{"formula": "LaCuO3", "sg": "Pm-3m", "xc": "r²SCAN+U", "formation energy from the elements [eV per atom]": -2.25}
{"formula": "beta-PbF2", "xc": "DFT-r2SCAN", "formation energy from the elements [eV per atom]": -2.56, "observed": "formation enthalpy = -675.99 kJ/mol (beta, 298.15 K)"}
{"formula": "ZrCu4Cd", "sg": "F-43m", "xc": "DFT-r2SCAN", "formation energy from the elements [eV per atom]": -0.17}
{"formula": "BaCuBe12", "sg": "Fm-3c", "xc": "DFT-r2SCAN", "formation energy from the elements [eV per atom]": 0.06}